Computed values

F at the Σ9 (221)[1-10] symmetric tilt grain boundary in fcc Rh, most stable interstitial site, one solute atom per 0.87 nm² by r²SCAN (remark: this method missed its lab check) => dopant or impurity segregation energy, bulk Rh substitutional site as zero (negative if trapped) -0.78 eV